Calculated properties

Compound & Symmetry & System & Theory & Remark & Result \\
\hline
Sc$_3$Ir$_2$Cu & P4/mmm, #123 & - & PET-OMAD-S (machine-learned potential) & without LO-TO splitting & highest phonon wavenumber at q = 0 (without LO–TO splitting) 299 cm⁻¹ \\
PtNi2CuAl4 & Pmmm & Mn substituting for Ni (site 2 of 2), 1 in 8 & GAM & - & density of states N(E) averaged over approximately E$_F$ ± 0.4 eV 0.377 states/eV per atom \\
Hf2ZrC2N & P-3m1 & (10-10) surface, 5.6 Å film & HSE06 hybrid DFT & doubtful: it includes the strain energy of another functional's geometry & surface energy 4.05 J/m² \\
Ti$_4$NbCo$_5$ & P4/mmm, #123 & - & r2SCAN meta-GGA & doubtful & volume 13.6 Å³ per atom \\
NiNbP$_2$ & P6$_3$/mmc, #194 & W substituting for Nb (WNb), 1 in every 8 substituted & PBEsol+DMFT & - & largest persistent d-electron local moment in the paramagnet 0.072 μB; instantaneous d-shell moment (maximum over sites) 1.710 μB \\
Mn$_2$ZrWO$_8$(0 1 0) surface & Cmmm, #65 & 10.5 Å thick & HSE06 hybrid DFT & not the ground state & ionization potential (IP) 7.64 eV \\
TiTa$_2$Nb$_2$(1 1 0) surface & C2/m, #12 & 4.3 Å thick & mBEEF & - & density of states N(E) averaged over approximately E$_F$ ± 0.2 eV 1.351 states/eV per atom \\
InSnI$_3$ & Cmcm, #63 & - & r2SCAN meta-GGA & - & theoretical width of the largest electronic gap close to E$_F$ 1.820 eV; theoretical ε(lowest unoccupied) − ε(highest occupied) 1.820 eV \\
ilmenite-type ZnSiO$_3$ & R-3, #148 & Cu substituting for Si (CuSi), 1 in every 8 substituted & r2SCAN meta-GGA & - & total spin moment m$_s$ of the cell 1 μB; largest local spin magnetic moment μ$_{spin}$ 0.595 μB \\
orthorhombic ZnSiN$_2$ & Pna2$_1$, #33 & Ta substituting for Zn (TaZn), 1 in every 8 substituted & RS-DDH & doubtful & theoretical width of the largest electronic gap close to E$_F$ 3.120 eV; total spin moment m$_s$ of the cell 1 μB; largest local spin magnetic moment μ$_{spin}$ 0.549 μB \\
Si$_2$C(1 0 0) surface & I-4m2, #119 & 4.9 Å thick & r2SCAN meta-GGA & - & E$_{vac}$ − E$_F$ 5.22 eV \\
CaAs2 & P21/m & - & r2SCAN meta-GGA & - & volume 23.1 Å³ per atom \\
Y$_4$Al$_2$O(1 0 0) surface & I4/mmm, #139 & 11.4 Å thick & r2SCAN meta-GGA & - & surface energy 1.19 J/m² \\
Ga2Al3N4P & I-4m2 & - & SevenNet-l3i5 (machine-learned potential) & doubtful: it relaxed to a cell whose proportions differ from the given one's by over 8% & E$_{form}$ -0.89 eV atom⁻¹ \\
In$_8$Al(1 0 0) surface & I4/mmm, #139 & 5.1 Å thick & HSE06 hybrid DFT & - & E$_{vac}$ − E$_F$ 4.12 eV \\
Au3Ag7 & P-1 & Ni substituting for Au (next to 10 Ag and 2 Au), 1 in 9 & HSE06 hybrid DFT & - & energy of substitution 1.04 eV \\
Hf$_4$NO & P-1, #2 & neutral Hf vacancy defect (VHf) (next to 1 N and 2 O), supercell size: 36 atoms & DFT (PBEsol) & - & density of states N(E) averaged over approximately E$_F$ ± 0.4 eV 0.535 states/eV per atom \\
Ca$_3$HfZr$_2$N$_6$(1 0 0) surface & C2/m, #12 & 14.1 Å thick & r2SCAN meta-GGA & - & surface energy 1.06 J/m² \\
MgTiNi$_2$Sb$_2$ & I-42d, #122 & - & HSE06 hybrid DFT & - & E$_{form}$ -0.68 eV atom⁻¹ \\
ReOCl4 & I4 & N substituting for O, 1 in 5 & PBEsol+SOC & doubtful: the moment doesn't fit the electron count, so bands are partly filled on this k-mesh & total spin moment m$_s$ of the cell 3.725 μB; largest local spin magnetic moment μ$_{spin}$ 0.607 μB; largest orbital moment magnitude on any atom 0.051 μB \\
KBC$_4$N$_4$ & I4$_1$/a, #88 & neutral K vacancy defect (VK), supercell size: 40 atoms & r2SCAN meta-GGA & - & mean outward NN displacement Δr around the defect 0.187 Å; largest host-atom relaxation distance 0.258 Å \\
RhPt4Al5 & P4/m & (110) surface, 9.5 Å film & MACE-MPA-0 (machine-learned potential) & - & surface energy 1.62 J/m² \\
SrBiBS$_4$(0 0 1) surface & C2/m, #12 & 14.6 Å thick & r2SCAN+D3(BJ)-ATM+SOC & doubtful: it includes the strain energy of another functional's geometry & surface energy 0.23 J/m² \\
LaHfAu$_2$Ga$_2$(11-20) surface & P-6m2, #187 & 4.4 Å thick & r2SCAN meta-GGA & - & surface energy 1.37 J/m² \\
TiCo & Cmcm & - & PET-OMat-S (machine-learned potential) & - & volume 13.3 Å³ per atom \\
Sc$_2$SbBi & Pbcm, #57 & - & rev-vdW-DF2 & - & density of states N(E) averaged over approximately E$_F$ ± 0.4 eV 0.299 states/eV per atom \\
AgTl2I3 & R-3 & Cl substituting for I (1-fold site), 1 in 18 & r2SCAN meta-GGA & - & lattice constant a 10.55 Å; cell length c 19.95 Å; average nearest-neighbor distance at the doped site 2.529 Å; change in cell volume per atom -1.340 % \\
CdAs$_2$(0 0 1) surface & P2$_1$/c, #14 & 8.2 Å thick & r2SCAN meta-GGA & - & conduction band minimum below the vacuum level 3.98 eV \\
BaYCuNiO$_5$ & P4mm, #99 & Ag substituting for Cu (AgCu), 1 in every 4 substituted & r2SCAN meta-GGA & - & density of states N(E) averaged over approximately E$_F$ ± 0.4 eV 0.271 states/eV per atom; spin polarization near the Fermi level 50.38 %; total spin moment m$_s$ of the cell 3.685 μB; largest local spin magnetic moment μ$_{spin}$ 1.146 μB \\
Sc2Pt3Sn & P-3m1 & (10-10) surface, 8.0 Å film & DFT (PBEsol) & - & E$_{vac}$ − E$_F$ 4.09 eV \\
Ca3Pd2In3Ge & P-62m & (10-10) surface, 13.1 Å film & r2SCAN+D3(BJ)-ATM & - & surface energy 1.03 J/m² \\
V$_2$W & P6$_3$/mmc, #194 & - & DFT-LDA & - & density of states N(E) averaged over approximately E$_F$ ± 0.4 eV 0.854 states/eV per atom \\